Simulation summary

Crystal; Space group; System; Functional; Remark; Electron affinity [eV]
YTaN2O; Pmc2_1; (110) surface plane, 12.5 Å film; TASK; -; 2.41
Mg3S2Se; Immm; (100) surface plane, 3.7 Å film; r2SCAN; -; 3.08
MgZn2SSe2; Imm2; (010) surface plane, 10.0 Å film; HSE12; -; 3.28
cubic Cs2AgFeCl6; -; (110) surface plane, 10.7 Å film; HSE06; not the ground state; 4.86